At the harmonic transition-state theory on optB88-vdW//rev-vdW-DF2 level, the reaction Rh(cod)(Cp)* + H* → Rh(cod)* + CpH* on Rh(111) (cod: 1,5-cyclooctadiene) (remark: the same calculation in rev-vdW-DF2 missed its lab check on barriers; the path may rise further; only an estimate, as no saddle converged) shows a log10 of the forward rate constant in s⁻¹ at 200 °C, per site at unit coverages of 2.8, a log10 of the forward rate constant in s⁻¹ at 300 °C, per site at unit coverages of 4.5, a log10 of the forward rate constant in s⁻¹ at 400 °C, per site at unit coverages of 5.7 and a log10(k_rev/s⁻¹) at 300 °C, per site at unit coverages of -8.2.
At the r²SCAN-D4//ωB97X-D3(BJ) level, the gas-phase dissociative electron attachment e⁻ + ClO → O⁻ + Cl (remark: not checked against measurements) shows a thermochemical reaction threshold ΔE(0 K) of 1.46 eV.
At the LC-ωPBE + transition-state theory with a kT/h prefactor level, a Si dangling bond (backed by three Si) near the interface of Si2N2O on Si(001) (1.0 Å into the Si from interface 2, total charge 0, reaction: Si• + H2 → Si-H + H) (remark: one path at one site in one model; the released atom ends up bonded, not free; an end point may not be fully relaxed; the path dips below its end; the same calculation in HSE06 missed its lab check) shows a log10 of the reverse-reaction rate per second with zero-point vibrational energy correction, 125 °C of 3.8 and a log10 of the reverse-reaction rate per second with zero-point vibrational energy correction, 400 °C of 7.8.
At the CCSD(T)//ωB97X-D3(BJ) level, the gas-phase dissociative ionization e⁻ + BH2(NHMe) → BH2 + NHMe⁺ (rearranged) + 2 e⁻ (remark: not checked against measurements) shows a thermochemical reaction threshold ΔE(0 K) of 11.81 eV.
According to rev-vdW-DF2, adsorbed CHC on the Ni/Si-terminated (111) surface of NiSi (1.16 nm² cell) (remark: the surface itself rearranges) has a Φ at 6.0 adsorbates per nm² of 3.85 eV, an average net Bader charge on each adsorbate at 6.0 nm^-2 of -1.88 e, a Φ at 6.9 adsorbates per nm² of 3.76 eV, an average net Bader charge on each adsorbate at 6.9 nm^-2 of -1.92 e, a Φ at 9.5 adsorbates per nm² of 3.60 eV and an average net Bader charge on each adsorbate at 9.5 nm^-2 of -1.59 e.
According to r²SCAN, layered hexagonal GaN doped with 33.3 cat% In, held flat (stress-free, one quasi-random Ga32In16N48 cell) (remark: not checked against measurements) has a lattice parameter a of 3.438 Å and a c of 4.880 Å.
According to r²SCAN, Li on Al's site in wurtzite AlN (space group P63mc) (in its lowest form at each charge) (remark: not checked against measurements) has a relaxation volume at charge -2, Fermi level at the top of the valence band of 3.8 Å^3, a relaxation volume for q = -2, E_F at the CBM of -9.7 Å^3, a change in formation energy per unit tensile biaxial strain in the (001) plane for charge state -2 with the Fermi level at the valence band maximum of -308 meV/% and a strain coefficient of the formation energy for uniaxial stress along [100], tension positive, charge state q = -2, E_F = VBM of -110 meV/%.
At the optB88-vdW//r²SCAN+rVV10 level, bis(acetylacetonato)dicarbonylruthenium adsorbed on β-Si3N4(0001) with 6.0 × 10¹⁴ cm⁻² OH and 6.0 × 10¹⁴ cm⁻² NH (1.50 nm² cell) (remark: not checked against measurements; the slab has a lower form) shows an energy of molecular adsorption, with negative values meaning bound of -1.08 eV.